First-principles data

Compound, Case, Theory, Remark, Result
isolated Mg⁰–S⁰ atom pair, "pair energy minus the sum of the isolated-atom energies, lowest state found", scalar-relativistic PBE0, not checked against measurements, interaction energy at a separation of 0.4 Å 933.9 eV; interaction energy at a separation of 0.45 Å 719.1 eV; interaction energy at a separation of 0.5 Å 538.7 eV; interaction energy at a separation of 0.6 Å 302.0 eV; interaction energy at a separation of 0.7 Å 178.5 eV; interaction energy at a separation of 0.8 Å 111.4 eV
amorphous oxide with a metal composition of In:Ga:Zn = 4:2:3, "O atom (bonded to 4 In; 3.70 Å from the defect) at an O vacancy (charge +2; the missing O was bonded to 3 In and 1 Ga; nearest metals In at 2.0 Å, In at 2.4 Å, In at 2.7 Å, Ga at 2.9 Å and In at 3.2 Å)", r2SCAN, "not checked against measurements; a learned potential made the glass; without the cell's charged background, about 0.2 eV higher per unit of positive charge; with the core hole its sign may differ", O 1s BE shift (initial state only) vs. mean O BE of the defect-free film 0.17 eV; initial-state O 1s core-level binding energy shift relative to the same atom in the defect-free structure 0.00 eV
low-density amorphous InGaZnO4 (5.24 g/cm³), "O atom (bonded to 3 In; 3.52 Å from the defect) at an O vacancy holding one H (charge -1; as H on metal; the missing O was bonded to 2 In and 1 Zn; nearest metals In at 1.6 Å, In at 1.8 Å, Zn at 2.2 Å, Zn at 2.6 Å and In at 3.4 Å)", r2SCAN, "such values missed their lab check; a learned potential made the glass; metals trap two of the electrons, and in HSE06 such forms are almost never as stable as charge +1; the sign means little, as η is near 1", oxygen-17 quadrupolar coupling C_Q 1.96 MHz; quadrupolar asymmetry 0.91
4H-carborundum, "Mn on the Si site (Mn_Si), 4H polytype, charge -1, spin 2, on the quasi-cubic site of Si, about Cs symmetry, nucleus: Si with 4 C at 1.85 to 1.90 Å, 3.12 Å from the atom with the most spin, mean of 2 alike", HSE06, the isotropic part lacks core polarization, ²⁹Si a_iso -9.62 MHz; anisotropic ²⁹Si hyperfine constant b (A∥ = a + 2b) -0.71 MHz